Calculated properties

Sc in place of Zn at the 180° domain wall on (21-30) in wurtzite ZnO, an IDB* with a kink every 2½ cells, whose step moves those kinks, charge +1, one defect per 89 Å² of wall
functional: r2SCAN on r2SCAN+rVV10 geometries
remark: not checked against measurements; uncorrected for its images' field, which can attract the wall
binding energy to the wall (positive if they attract): 0.061 eV
size of its energy difference between the two domains: 0.000 eV

wurtzite GaN with Ge replacing Ga at the 180° domain wall on (21-30), kinked IDB*, kink spacing 2½ cells, migrating by kink motion, charge state +1, one defect per 87 Å² of wall
functional: LDA on r2SCAN+rVV10 geometries
remark: not checked against measurements; uncorrected for its images' field, which can attract the wall
binding energy to the wall (positive if they attract): 0.102 eV
size of its energy difference between the two domains: 0.000 eV

gadolinium substituted on the hafnium site at the 180° domain wall on (110) in ferroelectric Pca2_1 Hf0.5Zr0.5O2, tetragonal mode flipped across the wall, polar layers aligned, alternating cation planes along c, charge state -1, fractional position (0, 0, 0) in the non-polar parent cell, 1 defect per 74 Å² of wall
functional: PBEsol on r2SCAN+rVV10 geometries
remark: not checked against measurements; uncorrected for its images' field, which can attract the wall
binding energy to the wall (positive if they attract): 0.046 eV
size of its energy difference between the two domains: 0.001 eV

iron–oxygen vacancy pair (Fe on the Ti site) located at the 180° (100) domain boundary in tetragonal BaTiO3, a and b fixed to SrTiO3, charge state +1, defect sites at (0.5, 0.5, 0.5) and (0, 0.5, 0.5) in the non-polar parent cell, 65 Å² of wall per defect
functional: r2SCAN on r2SCAN+rVV10 geometries
remark: not checked against measurements; uncorrected for its images' field, which can attract the wall
binding energy to the wall (positive if they attract): 0.039 eV
size of its energy difference between the two domains: 0.001 eV